| formula | symmetry | case | method | remark | result |
|---|---|---|---|---|---|
| monoclinic HfO<sub>2</sub> | P2<sub>1</sub>/c | vacancy–vacancy defect pair (V<sub>Hf</sub>–V<sub>O</sub>), charge -3, spin 1/2, on the O site with 3 Hf at a mean 2.08 Å, about C1 symmetry, nucleus: O with 3 Hf at 2.05 to 2.11 Å, 2.11 Å from the atom with the most spin | HSE06 | - | p-projected spin magnetization within the atom's PAW sphere 0.008 electrons |
| single ruthenium adatom on copper (110) subjected to 3% in-plane biaxial compression | - | - | r2SCAN+rVV10 | the adatom is metastable, as it's lower once it enters or rearranges the surface | minimum adatom–Cu distance in the ground-state adsorption geometry 2.48 Å; vertical distance above the outermost atom of the clean surface, at the minimum-energy site 1.23 Å; Bader charge q in the most favorable site -0.04 e; abs(m<sub>s</sub>) of the adatom from Hirshfeld partitioning, lowest-energy adsorption site 2.20 Bohr magnetons |
| Se on Zr's site in free-standing monolayer 1T-ZrSe2 | - | - | rev-vdW-DF2 | such values missed their lab check | (2+/0) CTL above the VBM -0.71 eV; (2+/0) CTL below the CBM 1.16 eV; ε(+2/0) − E<sub>vac</sub> -6.47 eV; (0/2-) CTL above the VBM 0.82 eV; (0/2-) CTL below the CBM -0.36 eV; ε(0/-2) − E<sub>vac</sub> -4.94 eV |
| HfSiO<sub>4</sub> | I4<sub>1</sub>/amd | O monovacancy, charge +1, spin 1/2, about Cs symmetry, nucleus: Hf with 7 O at 2.02 to 2.26 Å, 3.74 Å from the atom with the most spin | PBEsol on HSE06 geometries | this charge is never the stable one | net spin within the atom's Voronoi cell 0.077 electrons |
| ZnTe | - | Sb atom occupying a Zn lattice site | DD-RSH-CAM | - | nearest-neighbour Sb–Te distance, charge state +2 2.82 Å; Sb displacement from the ideal lattice site, charge state +2 0.03 Å; nearest-neighbour Sb–Te distance, charge state +1 2.85 Å; Sb displacement from the ideal lattice site, charge state +1 0.31 Å; nearest-neighbour Sb–Te distance, charge state 0 2.84 Å; Sb displacement from the ideal lattice site, charge state 0 1.16 Å |
| amorphous InGaZnO_x (In/Ga/Zn molar ratio 1/1/2) | - | Zn atom (neighbours O at 1.80, 1.87 and 2.01 Å; nearest metal In at 2.81 Å; 2.45 Å from the defect) at an O vacancy (charge +2; the missing O was bonded to 3 In and 1 Zn; nearest metals In at 2.1 Å, In at 2.2 Å, Zn at 2.4 Å, In at 2.8 Å and Zn at 3.5 Å) | LAK ΔSCF on r2SCAN geometries | not checked against measurements; a learned potential made the glass; includes a lasting rearrangement of the glass; without the cell's charged background, about 0.2 eV higher per unit of positive charge | Zn 2p core-level binding energy shift relative to the Zn average in the defect-free film 0.64 eV |
| single Mo adatom at a close-packed step of Rh(100) | - | - | transition-state theory on r2SCAN+rVV10 with PBEsol's prefactor | this method missed its lab check on barriers; the program warned about an electronic state; the slab's magnetism may be an artefact | per-path rate constant for hopping along the foot of the step at 25 °C 8.5e-05 s⁻¹; per-path rate constant for hopping along the foot of the step at 100 °C 0.20 s⁻¹; per-path rate constant for hopping along the foot of the step at 250 °C 1400 s⁻¹; per-path rate constant for hopping along the foot of the step at 400 °C 190000 s⁻¹ |
| Al<sub>3</sub>Sc | Pm-3m | Mn substituting for Sc at the (111) coherent twin boundary | r²SCAN | not checked against measurements; the reference site may not be converged | E<sub>seg</sub> at the site nearest the fault plane, negative for binding -0.046 eV; ΔE<sub>seg</sub> (most favorable site near the fault, negative = segregation favored) -0.075 eV; change in fault energy per 1% of sites, estimated for a dilute random solid solution -0.5 mJ/m² |